With GGA-PBEsol, we obtain for rhombohedral W2Al3C5 (tungsten aluminum carbide) (No. 166) a N(E) within ~0.2 eV of E_F of 0.356 states/eV per atom. With HISS, we obtain for cubic intermetallic TiAu3 (No. 221) a N(E) within ~0.2 eV of E_F of 0.418 states/eV per atom, an electron spin polarization in an energy window around E_F of 28.42 % and a maximum local spin moment of 1.776 μ_B. Calculations on MgCuAgZn6 (Cm) (+1.5% biaxial strain in the (010) plane, other dimensions held) with HSE yield a N(E) within ~0.2 eV of E_F of 0.225 states/eV per atom. With GGA-PBEsol, we obtain for hexagonal Zr6NiSe2 (zirconium nickel selenide) (No. 189) a N(E) within ~0.2 eV of E_F of 0.626 states/eV per atom. With SOGGA, we obtain for RuRhPtAl (F-43m) a N(E) within ~0.2 eV of E_F of 1.412 states/eV per atom and a mean magnitude of the group velocity on the Fermi surface of 2.163 10⁵ m/s. With HISS, we obtain for SrCd3Au4 (P3m1) a N(E) within ~0.2 eV of E_F of 0.343 states/eV per atom. Calculations on WRhCoCu (F-43m) with MGGAC yield a N(E) within ~0.2 eV of E_F of 0.598 states/eV per atom, a mean magnitude of the group velocity on the Fermi surface of 2.576 10⁵ m/s and an electron spin polarization in an energy window around E_F of 71.69 %. With HSE, we obtain for Sn4HgSeTe4 (I4mm) a N(E) within ~0.2 eV of E_F of 0.220 states/eV per atom.